Calculations on an O atom (bonded to 1 In and 2 Ga; to 2 In and 1 Ga without the defect; 3.81 Å from the defect) at an O vacancy (charge +2; the missing O was bonded to 1 In, 2 Ga and 1 Zn; nearest metals Zn at 2.2 Å, Ga at 2.3 Å, Ga at 2.3 Å, In at 2.5 Å and Ga at 3.3 Å) in a-InGaZnO (In:Ga:Zn = 2:3:1) with r2SCAN meta-GGA (remark: not checked against measurements; a learned potential made the glass; includes a lasting rearrangement of the glass; without the cell's charged background, about 0.2 eV higher per unit of positive charge; with the core hole its sign may differ) yield an O 1s binding energy shift in the initial-state approximation, relative to the O mean in the pristine film of -0.17 eV and an initial-state chemical shift of the O 1s XPS binding energy from the same atom's defect-free value of 0.33 eV.
With r2SCAN meta-GGA, we obtain for an O atom (bonded to 2 Ga and 1 Zn; 3.17 Å from the defect) at interstitial H (charge -1; as a hydroxyl; nearest metals Zn at 2.2 Å, Ga at 2.6 Å, Ga at 2.7 Å, Ga at 2.8 Å and Ga at 2.9 Å) in amorphous Ga-Zn-O with Ga:Zn = 5:1 (remark: not checked against measurements; a learned potential made the glass; metals trap two of the electrons; includes a lasting rearrangement of the glass; without the cell's charged background, about 0.2 eV higher per unit of positive charge; with the core hole its sign may differ) an O 1s binding energy shift in the initial-state approximation, relative to the O mean in the pristine film of -0.10 eV and an initial-state chemical shift of the O 1s XPS binding energy from the same atom's defect-free value of -0.13 eV.
Calculations on an O atom (bonded to 2 In and 1 Zn; 3.22 Å from the defect) at an O vacancy (charge +2; the missing O was bonded to 2 Ga and 2 Zn; nearest metals Ga at 2.1 Å, Zn at 2.2 Å, Zn at 2.5 Å, Ga at 2.6 Å and Ga at 3.4 Å) in a-InGaZnO (In:Ga:Zn = 1:2:1) with r2SCAN meta-GGA (remark: not checked against measurements; a learned potential made the glass; without the cell's charged background, about 0.2 eV higher per unit of positive charge; with the core hole its sign may differ) yield an O 1s binding energy shift in the initial-state approximation, relative to the O mean in the pristine film of -0.32 eV and an initial-state chemical shift of the O 1s XPS binding energy from the same atom's defect-free value of 0.32 eV.
With r2SCAN meta-GGA, we obtain for an O atom (neighbours Zn at 1.88 Å (which has 4 O), Ga at 1.89 Å (5 O), Ga at 1.96 Å (5 O); 2.8 Å from the defect) at interstitial H (charge -1; as H on metal; nearest metals Zn at 1.6 Å, In at 1.9 Å, Zn at 2.5 Å, Ga at 3.5 Å and Ga at 3.5 Å) in amorphous InGaZnO4 (remark: not checked against measurements; a learned potential made the glass; usually not the lowest form at this charge; without the cell's charged background, about 0.2 eV higher per unit of positive charge; with the core hole its sign may differ) an O 1s binding energy shift in the initial-state approximation, relative to the O mean in the pristine film of -0.61 eV and an initial-state chemical shift of the O 1s XPS binding energy from the same atom's defect-free value of -0.83 eV.
With r2SCAN meta-GGA, we obtain for an O atom (bonded to 3 In and 1 Ga; 2.64 Å from the defect) at an O vacancy (charge 0; the missing O was bonded to 1 In, 2 Ga and 1 Zn; nearest metals Ga at 1.6 Å, Ga at 1.6 Å, In at 2.2 Å, Zn at 2.4 Å and In at 3.7 Å) in a-InGaZnO (In:Ga:Zn = 2:1:1) (remark: not checked against measurements; a learned potential made the glass; with the core hole its sign may differ) an O 1s binding energy shift in the initial-state approximation, relative to the O mean in the pristine film of 0.17 eV and an initial-state chemical shift of the O 1s XPS binding energy from the same atom's defect-free value of 0.18 eV.
Calculations on an O atom (bonded to 2 In and 1 Ga; 3.20 Å from the defect) at interstitial H (charge -1; as a hydroxyl; nearest metals In at 2.6 Å, In at 2.6 Å, In at 2.8 Å, In at 2.9 Å and In at 3.3 Å) in amorphous In-Ga-O with In:Ga = 2:1 with r2SCAN meta-GGA (remark: not checked against measurements; a learned potential made the glass; metals trap two of the electrons, and in HSE06 such forms are almost never as stable as charge +1; without the cell's charged background, about 0.2 eV higher per unit of positive charge; with the core hole its sign may differ) yield an O 1s binding energy shift in the initial-state approximation, relative to the O mean in the pristine film of -0.12 eV and an initial-state chemical shift of the O 1s XPS binding energy from the same atom's defect-free value of 0.33 eV.
With r2SCAN meta-GGA, we obtain for an O atom (bonded to 4 In; 3.01 Å from the defect) at interstitial H (charge -1; as H on metal; nearest metals In at 1.9 Å, In at 2.0 Å, In at 2.8 Å, In at 3.3 Å and In at 3.6 Å) in amorphous In2O3 (remark: not checked against measurements; a learned potential made the glass; usually not the lowest form at this charge; without the cell's charged background, about 0.2 eV higher per unit of positive charge; with the core hole its sign may differ) an O 1s binding energy shift in the initial-state approximation, relative to the O mean in the pristine film of 0.27 eV and an initial-state chemical shift of the O 1s XPS binding energy from the same atom's defect-free value of 0.01 eV.
With r2SCAN meta-GGA, we obtain for an O atom (bonded to 1 In and 3 Ga; 3.93 Å from the defect) at an O vacancy with one H 3.6 Å away (charge -1; as H on metal; the missing O was bonded to 1 In and 2 Ga; the metals nearest to the vacant site are In at 1.5 Å, Ga at 1.7 Å, In at 2.5 Å, Ga at 3.0 Å and Ga at 3.3 Å) in amorphous In-Ga-O with In:Ga = 1:2 (remark: not checked against measurements; a learned potential made the glass; metals trap two of the electrons, and in HSE06 such forms are almost never as stable as charge +1; without the cell's charged background, about 0.2 eV higher per unit of positive charge; with the core hole its sign may differ) an O 1s binding energy shift in the initial-state approximation, relative to the O mean in the pristine film of 0.65 eV and an initial-state chemical shift of the O 1s XPS binding energy from the same atom's defect-free value of 0.35 eV.